Simulation summary

Formula	System	Method	Remark	In 1s binding energy shift in the initial-state approximation, relative to the In mean in the pristine film [eV]	Initial-state In 1s core-level binding energy shift relative to the same atom in the defect-free structure [eV]
amorphous In2O3	In atom (bonded to 6 O; 3.31 Å from the defect) at interstitial H (charge -1; as a hydroxyl; nearest metals In at 2.5 Å, In at 2.6 Å, In at 2.8 Å, In at 2.9 Å and In at 3.3 Å)	r2SCAN meta-GGA	not checked against measurements; a learned potential made the glass; it may ionize in a larger cell; metals trap two of the electrons, and in HSE06 such forms are almost never as stable as charge +1; without the cell's charged background, about 0.2 eV higher per unit of positive charge; with the core hole its sign may differ	-0.32	-0.16